Simulation summary

PBEsol ΔSCF on r²SCAN+rVV10 geometries gives a surface Co atom (bonded to H and 9 Co; level with the adsorbate-free surface's top heavy atom; one of 4 alike) beside reacted CoCp2 (split into C10H8Co (on Co) and 2 × H (on Co)) on pristine cobalt (0001) substrate (areal coverage of 1.19 per square nanometer) (remark: its lab check passed, but had no case like this; its calibration, in a metal, may not carry over; other products may be lower; about the mean of a spin-split line) a Co 2p3/2 binding energy (referenced to the Fermi level, calibrated to one measured line) of 778.20 eV.